příbramite (CuSbSe2) [Pnma], -1.5% biaxial strain in the (001) plane by HSE → calculated band gap 1.21 eV; vs measured: unstrained CuSbSe2 (Pnma): band gap 1.09 eV
DyLaNi2C4 [Amm2], +1.2% biaxial strain in the (001) plane by SevenNet-l3i5 (machine-learned potential) → energy relative to the unstrained cell 2.361 meV/atom, mean in-plane stress, positive in tension 2.388 GPa
Zn$_{3}$SSe$_{2}$ [P3m1] by GW (G0W0@PBE) → calculated smallest direct gap 1.920 eV
Na3AsS3 [R3c] by PET-MAD-S 1.6 (machine-learned potential) → bulk modulus 25 GPa
AlSc$_{2}$InN$_{4}$ [P$\bar{4}$m2] by GGA-PBEsol → lowest optical phonon at the zone centre (negative if imaginary) 101.6 cm⁻¹
AlB$_{2}$N$_{3}$ [Cm], +2.4% (001) biaxial strain, out-of-plane dimension fixed by MS2 → mean electron effective mass 1.50 m_e
AlLaSe$_{3}$ [R$\bar{3}$c] by GGA-PBEsol → hole mass (harmonic mean over directions) 0.303 m_e
InGa2Al2N5 [Cm] by PET-MAD-S 1.6+D3(BJ) (machine-learned potential) (remark: without LO-TO splitting) → highest zone-center phonon frequency 745 cm-1
MoTi$_{3}$CN$_{3}$ [Amm2], under biaxial strain of -2% in the (001) plane by r²SCAN → density of states within about 0.2 eV of the Fermi level 0.298 states/eV per atom
ZnSnTe$_{2}$ [P4mm] by vdW-DF-cx → lowest optical phonon at the zone centre (negative if imaginary) 17.48 cm⁻¹
ZnPbSeTe [R3m] by HSE → calculated band gap 1.32 eV
ZnIr$_{2}$Si$_{2}$ [P$\bar{3}$m1] by PET-MAD-S 1.6 (machine-learned potential) → shear modulus (Hill average) 63.79 GPa, Young's modulus (Hill average) 172.2 GPa, elastic constant C11 291.7 GPa, elastic constant C12 144.8 GPa, elastic constant C13 156.4 GPa, elastic constant C33 232.6 GPa
Sn2CdO3 [P4/nmm] by r2SCAN+rVV10 → density of states within about 0.4 eV of the Fermi level 0.179 states/eV per atom
TiZrSrBaO$_{6}$ [Pmmm] by GGA-PBEsol → formation energy -3.32 eV/atom
WNbS$_{4}$, 2D form, isotropic in-plane strain of -1.5% by GGA-PBE → lowest optical phonon at the zone centre (negative if imaginary) 131.5 cm⁻¹
PdPtSi$_{2}$ [P2$_{1}$/m], -0.5% uniaxial strain parallel to [100] by GGA-PBEsol → lattice constant a 5.543 Å, lattice constant b 3.538 Å, lattice constant c 5.988 Å, density 10.12 g/cm³, mean distance to the nearest neighbour 2.424 Å, shortest distance from Pt to its first shell of neighbours 2.428 Å